DFT results

Sc5GeTe5 (space group C2/m) was studied in PET-MAD-S 1.6 (machine-learned potential), where its enthalpy of formation equals -1.4 eV/atom. The (10-10) surface of SrAu6Ge (space group R-3m) (9.9 Å film) was studied in DFT-PBEsol, where its surface energy σ equals 0.6 J m-2. Within DFT-PBEsol, rhombohedral Nb3WC4 (space group R-3m) is found to have a density of states N(E) averaged over approximately EF ± 0.2 eV of 0.362 states/eV per atom. Within TM, monoclinic Sc5BiTe4 (space group C2/m) is found to have a density of states N(E) averaged over approximately EF ± 0.4 eV of 0.705 states/eV per atom. Within DFT (LDA), the (100) surface of YCoSn (space group Pnma) (10.8 Å film) (remark: doubtful: it includes the strain energy of another functional's geometry) is found to have a surface energy σ of 1.6 J m-2. A (110) slab of C54 titanium disilicide (8.2 Å thick film) was studied in DFT-r2SCAN, where its average nearest-neighbor distance equals 2.496 Å, its extent of the slab's atomic coordinates along the surface normal equals 7.074 Å and its minimum interatomic distance equals 2.476 Å. tetragonal CuGaAl (space group P4/nmm) was studied in DFT-PBEsol, where its lowest zone-center optical phonon frequency (negative if imaginary) equals 114.2 cm⁻¹. A (001) slab of orthorhombic BaPtAl2 (space group Cmcm) (7.3 Å thick film) was studied in DFT-r2SCAN, where its work function Φ equals 3.3 eV.